Calculated properties

When LaTaO4 in C2/c is calculated with r²SCAN, the lattice constant a is 7.249 Å, the lattice constant b is 11.48 Å, the lattice constant c is 5.153 Å, the density is 7.687 g/cm³, the mean distance to the nearest neighbour is 1.983 Å and the β of the conventional cell is 129.3 °. We ran HSE06 on BaZrWO6 in P312 and found that its lowest optical phonon at the zone centre (negative if imaginary) is 48.22 cm⁻¹. We ran DSH+SOC on CdMgO4Zn2 in R3m and found that its calculated smallest direct gap is 2.952 eV. When β-AlPt is calculated with r²SCAN, the density of states within about 0.2 eV of the Fermi level is 0.320 states/eV per atom. When TiSiO4 in I-4m2 (on the lattice of TiGeO4) is calculated with DD-RSH-CAM, the calculated band gap is 4.92 eV. When Al3As4In2P in R3m is calculated with PET-OMAD-S (machine-learned potential), the energy of formation is -0.32 eV/atom. When AlGa4P4Sb in Imm2 ((001) plane strained biaxially by -1%) is calculated with MACE-MPA-0 (machine-learned potential), the energy relative to the unstrained cell is 1.539 meV/atom and the mean in-plane stress, positive in tension is -1.105 GPa. When I6Na2Pt in R-3 is calculated with HSEsol, the calculated smallest direct gap is 2.014 eV.